{"formula": "FeNi6Ge", "sg": "P4/mmm", "case": "neutral Ge vacancy, 32-atom cell", "xc": "PBEsol+DMFT", "maximum long-time d-shell magnetic moment in the paramagnetic phase [μB]": 2.595, "maximum instantaneous local moment of a d shell [μB]": 2.803}
{"formula": "ordered Zr₀.₅Ti₁.₅N(010) slab", "sg": "Amm2", "case": "3.5 Å thick", "xc": "DFT-r2SCAN", "vacuum work function [eV]": 3.77}
{"formula": "Li₃VOF₅", "sg": "P1", "case": "Cr substitutional on vanadium, 1 in every 4 substituted", "xc": "DD-RSH-CAM", "remark": "doubtful", "calculated widest band gap in the vicinity of the Fermi level [eV]": 7.901}
{"formula": "RbMgCl3", "sg": "Pm-3m", "case": "Cu substituting for Mg, 1 in 7", "xc": "r2SCAN+rVV10", "remark": "doubtful: the run may have ended in a false, metastable or unconverged electronic or spin state", "substitution energy [eV]": 4.93}
{"formula": "Au₂AgZn(101̄0) slab", "sg": "R3̄m", "case": "8.4 Å thick", "xc": "DFT-HSE06", "remark": "doubtful: the cells may differ in a second way, such as a distortion that only some of them made, so their differences needn't come from the stated change", "vacuum work function [eV]": 4.51}
{"formula": "TaCrGaC(112̄0) slab", "sg": "P3̄m1", "case": "7.5 Å thick", "xc": "DFT-PBEsol", "N(E) within ~0.2 eV of E_F [states/eV per atom]": 0.686, "spin polarization near the Fermi level [%]": 11.06, "highest spin moment of any atom [μB]": 1.729}
{"formula": "YbNi₄P₂(001) slab", "sg": "P4₂/mnm", "case": "5.3 Å thick", "xc": "DFT-HSE06", "N(E) within ~0.2 eV of E_F [states/eV per atom]": 0.593}
{"formula": "MgTiIrPt", "sg": "I4̄m2", "case": "Pd substitutional on Pt, 1 in every 8 substituted", "xc": "OFR2", "remark": "doubtful: the average over energy may be far from the value at the Fermi level itself, and can even change the other way", "N(E) within ~0.4 eV of E_F [states/eV per atom]": 0.370}
{"formula": "Zr₂NiCu₃Si₄", "sg": "P4̄m2", "case": "Ag substitutional on Cu (site 1 of 3), 1 in every 12 substituted", "xc": "SOGGA", "N(E) within ~0.4 eV of E_F [states/eV per atom]": 0.251}
{"formula": "Ir₂Ni", "sg": "Immm", "xc": "MACE-MPA-0 (machine-learned potential)", "heat of formation [eV atom⁻¹]": -0.01}
{"formula": "HfSe2", "sg": "R-3m", "xc": "PET-OMAD-S+D3(BJ) (machine-learned potential)", "heat of formation [eV atom⁻¹]": -1.28}
{"formula": "Ca₂AgTeO₆", "sg": "P1", "case": "F substitutional on O (site 4 of 6), 1 in every 18 substituted", "xc": "HSE03", "remark": "doubtful: the cell isn't fully relaxed", "N(E) within ~0.4 eV of E_F [states/eV per atom]": 0.090}